wurtzite InAs (No. 186) (+2.4% (11-20) biaxial strain) was studied in LDA, where its lattice parameter a equals 4.318 Å, its lattice parameter c equals 7.169 Å, its D_calc equals 5.561 g cm⁻³, its average distance from each atom to its closest neighbor equals 2.629 Å, its shortest In–neighbor distance in the first coordination shell equals 2.629 Å and its largest In–ligand distance in the first coordination shell equals 2.661 Å. As measured, unstrained InAs (cubic, F-43m) has a density of 5.67 g/cm³ (298 K). As measured, unstrained InAs (wurtzite, P63mc) has a = 4.274 Å.
In₂Sc₅N₇ (No. 12) (ordering with C2/m symmetry, 33% of pairs unlike) was studied in PET-OMat-S (machine-learned potential), where its mean atomic volume equals 12.0 Å³ per atom.